{"formula": "orthorhombic Fe2CoPt", "sg": "No. 47", "xc": "EAM (force field)", "B_0 [GPa]": 170}